Simulation summary

compound, system, functional, remark, result
two-atom system of uncharged Ca and Sc in free space, lowest-energy spin-unrestricted solution found, scalar-relativistic r2SCAN, -, net number of unpaired spins (0.2 Å apart) 1; net number of unpaired spins (0.25 Å apart) 3; net number of unpaired spins (0.3 Å apart) 3; net number of unpaired spins (0.35 Å apart) 3; net number of unpaired spins (0.4 Å apart) 1; net number of unpaired spins (0.45 Å apart) 1
two-atom system of uncharged Kr and Mo in free space, lowest-energy spin-unrestricted solution found, scalar-relativistic ωB97M-V, unlike r2SCAN's, net number of unpaired spins (1.3 Å apart) 0.00; net number of unpaired spins (2.2 Å apart) 4
two-atom system of uncharged Ti and Ta in free space, lowest-energy spin-unrestricted solution found, scalar-relativistic r2SCAN, -, net number of unpaired spins (1.3 Å apart) 1; net number of unpaired spins (1.4 Å apart) 1; net number of unpaired spins (1.8 Å apart) 3; net number of unpaired spins (2 Å apart) 3
two-atom system of uncharged Nb and Cd in free space, lowest-energy spin-unrestricted solution found, scalar-relativistic Hartree-Fock, unlike r2SCAN's, net number of unpaired spins (1.1 Å apart) 5; net number of unpaired spins (1.2 Å apart) 5
an isolated pair of neutral N and Xe atoms, "lowest electronic state found, spin-unrestricted", scalar-relativistic r2SCAN, -, net number of unpaired spins (3 Å apart) 3; net number of unpaired spins (3.25 Å apart) 3
two-atom system of uncharged Li and Na in free space, lowest-energy spin-unrestricted solution found, scalar-relativistic LDA, unlike r2SCAN's, net number of unpaired spins (0.07 Å apart) 0.00; net number of unpaired spins (0.2 Å apart) 0.00; net number of unpaired spins (0.25 Å apart) 0.00; net number of unpaired spins (0.4 Å apart) 0.00
an isolated pair of neutral Mo and W atoms, "lowest electronic state found, spin-unrestricted", scalar-relativistic r2SCAN, "spin-contaminated, so the true ground state's may differ", net number of unpaired spins (0.8 Å apart) 0.00; net number of unpaired spins (0.9 Å apart) 0.00; net number of unpaired spins (1 Å apart) 0.00; net number of unpaired spins (1.1 Å apart) 0.00; net number of unpaired spins (1.2 Å apart) 0.00; net number of unpaired spins (1.3 Å apart) 0.00
an isolated pair of neutral Ga and Cd atoms, "lowest electronic state found, spin-unrestricted", scalar-relativistic Hartree-Fock, unlike r2SCAN's, net number of unpaired spins (1.5 Å apart) 3; net number of unpaired spins (1.6 Å apart) 3; net number of unpaired spins (1.8 Å apart) 3
an isolated pair of neutral Se and Sb atoms, "lowest electronic state found, spin-unrestricted", scalar-relativistic r2SCAN, -, net number of unpaired spins (0.3 Å apart) 1; net number of unpaired spins (0.35 Å apart) 1; net number of unpaired spins (0.4 Å apart) 1; net number of unpaired spins (0.5 Å apart) 3; net number of unpaired spins (0.6 Å apart) 3; net number of unpaired spins (0.7 Å apart) 3
two-atom system of uncharged I and Cs in free space, lowest-energy spin-unrestricted solution found, scalar-relativistic PBE0, unlike r2SCAN's, net number of unpaired spins (0.6 Å apart) 4; net number of unpaired spins (0.8 Å apart) 6
two-atom system of uncharged Li and Tc in free space, lowest-energy spin-unrestricted solution found, scalar-relativistic r2SCAN, -, net number of unpaired spins (0.8 Å apart) 2; net number of unpaired spins (0.9 Å apart) 2; net number of unpaired spins (1 Å apart) 2; net number of unpaired spins (1.1 Å apart) 2; net number of unpaired spins (1.2 Å apart) 2; net number of unpaired spins (1.4 Å apart) 4
two-atom system of uncharged Rb and La in free space, lowest-energy spin-unrestricted solution found, scalar-relativistic r2SCAN, "spin-contaminated, so the true ground state's may differ", net number of unpaired spins (1.3 Å apart) 4; net number of unpaired spins (1.5 Å apart) 0.00; net number of unpaired spins (1.6 Å apart) 0.00; net number of unpaired spins (1.8 Å apart) 2; net number of unpaired spins (2 Å apart) 2; net number of unpaired spins (3 Å apart) 2
two-atom system of uncharged Ge and Lu in free space, lowest-energy spin-unrestricted solution found, scalar-relativistic r2SCAN, -, net number of unpaired spins (1.4 Å apart) 1; net number of unpaired spins (1.5 Å apart) 1; net number of unpaired spins (1.6 Å apart) 1; net number of unpaired spins (1.8 Å apart) 1; net number of unpaired spins (2 Å apart) 1; net number of unpaired spins (2.2 Å apart) 1
two-atom system of uncharged Ru and Os in free space, lowest-energy spin-unrestricted solution found, scalar-relativistic r2SCAN, -, net number of unpaired spins (1.8 Å apart) 2; net number of unpaired spins (2 Å apart) 4
two-atom system of uncharged Ca and Kr in free space, lowest-energy spin-unrestricted solution found, scalar-relativistic r2SCAN, -, net number of unpaired spins (2 Å apart) 0.00; net number of unpaired spins (2.2 Å apart) 0.00; net number of unpaired spins (2.4 Å apart) 0.00; net number of unpaired spins (2.6 Å apart) 0.00; net number of unpaired spins (2.8 Å apart) 0.00; net number of unpaired spins (3 Å apart) 0.00
an isolated pair of neutral Be and Cr atoms, "lowest electronic state found, spin-unrestricted", scalar-relativistic Hartree-Fock, unlike r2SCAN's, net number of unpaired spins (1.2 Å apart) 4; net number of unpaired spins (1.6 Å apart) 6
an isolated pair of neutral In and Hg atoms, "lowest electronic state found, spin-unrestricted", scalar-relativistic r2SCAN, -, net number of unpaired spins (0.4 Å apart) 1; net number of unpaired spins (0.45 Å apart) 1; net number of unpaired spins (0.5 Å apart) 1; net number of unpaired spins (0.7 Å apart) 1; net number of unpaired spins (0.8 Å apart) 1; net number of unpaired spins (0.9 Å apart) 1
an isolated pair of neutral K and Ta atoms, "lowest electronic state found, spin-unrestricted", scalar-relativistic r2SCAN, -, net number of unpaired spins (2.2 Å apart) 4; net number of unpaired spins (2.4 Å apart) 4; net number of unpaired spins (2.6 Å apart) 4; net number of unpaired spins (2.8 Å apart) 4
two-atom system of uncharged Cr and Pb in free space, lowest-energy spin-unrestricted solution found, scalar-relativistic Hartree-Fock, unlike r2SCAN's, net number of unpaired spins (2.4 Å apart) 8
two-atom system of uncharged Mn and Rb in free space, lowest-energy spin-unrestricted solution found, scalar-relativistic LDA, unlike r2SCAN's, net number of unpaired spins (0.35 Å apart) 2; net number of unpaired spins (1.4 Å apart) 2; net number of unpaired spins (3.25 Å apart) 4
two-atom system of uncharged H and Ge in free space, lowest-energy spin-unrestricted solution found, scalar-relativistic ωB97M-V, unlike r2SCAN's, net number of unpaired spins (0.6 Å apart) 1
two-atom system of uncharged Li and Be in free space, lowest-energy spin-unrestricted solution found, scalar-relativistic r2SCAN, -, net number of unpaired spins (0.25 Å apart) 3; net number of unpaired spins (0.3 Å apart) 3; net number of unpaired spins (0.35 Å apart) 3; net number of unpaired spins (0.4 Å apart) 3; net number of unpaired spins (0.45 Å apart) 3; net number of unpaired spins (0.5 Å apart) 3
two-atom system of uncharged H and K in free space, lowest-energy spin-unrestricted solution found, scalar-relativistic r2SCAN, -, net number of unpaired spins (0.05 Å apart) 0.00; net number of unpaired spins (0.07 Å apart) 0.00; net number of unpaired spins (0.2 Å apart) 2; net number of unpaired spins (0.25 Å apart) 2; net number of unpaired spins (0.4 Å apart) 0.00; net number of unpaired spins (0.45 Å apart) 0.00
two-atom system of uncharged Co and Rb in free space, lowest-energy spin-unrestricted solution found, scalar-relativistic PBE0, unlike r2SCAN's, net number of unpaired spins (1.6 Å apart) 2